First-principles data

PBEsol predicts that Zr₂MoCu (P4/mmm, No. 123) has a mean density of states in a window of roughly ±0.2 eV centred on E_F of 0.871 states/eV per atom and a ⟨v_F⟩ of 3.670 10⁵ m/s.
rVV10 predicts that a 2D sheet of HfSnSSe₃ (Pm, No. 6) (3L) has a mean density of states in a window of roughly ±0.2 eV centred on E_F of 0.188 states/eV per atom.
HSEsol gives the (101̄0) surface of Mn₆Ge₂P (P6̄2m, No. 189) (21.9 Å thin film) a mean density of states in a window of roughly ±0.2 eV centred on E_F of 0.420 states/eV per atom, a spin polarization ratio near the Fermi energy of -21.46 % and a highest spin magnetic moment among all atomic sites of 4.000 μB.
SCAN+rVV10 gives ZrTiN2 (I41/amd) a mean density of states in a window of roughly ±0.2 eV centred on E_F of 0.397 states/eV per atom.
PBEsol predicts that a film, in (0001) orientation, of CoCu₄ (t_film ≈ 10 Å, surface ∥ parent {111}_cubic, outermost Cu → Fe) has a mean density of states in a window of roughly ±0.2 eV centred on E_F of 1.074 states/eV per atom, a spin polarization ratio near the Fermi energy of -57.66 % and a highest spin magnetic moment among all atomic sites of 2.514 μB.
PBEsol gives the (110) surface of BaSrMgIn (F4̄3m, No. 216) (8.8 Å thin film) (remark: doubtful) a mean density of states in a window of roughly ±0.2 eV centred on E_F of 0.967 states/eV per atom.
r²SCAN predicts that the (112̄0) surface of Zr₂Se (P6₃/mmc, No. 194) (5.2 Å thin film) has a mean density of states in a window of roughly ±0.2 eV centred on E_F of 1.118 states/eV per atom.
BEEF-vdW gives the (100) surface of Fe₄Pt₃Pd₂ (C2/m, No. 12) (8.0 Å thin film) a mean density of states in a window of roughly ±0.2 eV centred on E_F of 0.993 states/eV per atom and a highest spin magnetic moment among all atomic sites of 3.232 μB.